Formula; System; Functional; Result
gaseous ZnMe(CH2Ph)⁺; doublet, cation of: (benzyl)(methyl)zinc; ωB97X-D3(BJ); "shortest center-to-ligand Zn-C distance 1.927 angstrom; longest Zn–C distance from the central atom to a ligand 2.096 angstrom; C-Zn-C bond angle 177 degrees"
gaseous ZnMe(CF3)⁻; doublet, anion of: methyl(trifluoromethyl)zinc; ωB97X-D3(BJ); "shortest center-to-ligand Zn-C distance 2.032 angstrom; longest Zn–C distance from the central atom to a ligand 2.116 angstrom; C-Zn-C bond angle 119 degrees"
gaseous ZnCpMe; name: (cyclopentadienyl)(methyl)zinc; ωB97X-D3(BJ); "shortest center-to-ligand Zn-C distance 1.946 angstrom; longest Zn–C distance from the central atom to a ligand 2.276 angstrom; angle between the Zn–C bond and the Zn–Cp centroid vector 180 degrees"